Calculated properties

Formula  Case  Theory  Remark  Maximum depth d_max of Kr below the topmost host atom (negative above it) [Å]  Minimum over time of the distance from the projectile to the nearest F atom [Å]  Minimum over time of the distance from the projectile to the nearest Si atom [Å]  Largest recoil energy imparted to any one silicon atom of the target [eV]  Largest recoil energy imparted to any one fluorine atom of the target [eV]
Si(100)-2×1 fully covered by F-Si-Si-F dimers  one impact of a neutral 25 eV Kr atom, incident along the surface normal, aim point 0.1 Å from the topmost Si, trajectory 0.59 Å from F (1.5 Å above the top) and 0.10 Å from a top Si, T = 0 K  r²SCAN molecular dynamics  one trajectory, not a mean  -0.06  1.80  2.23  4.36  10.74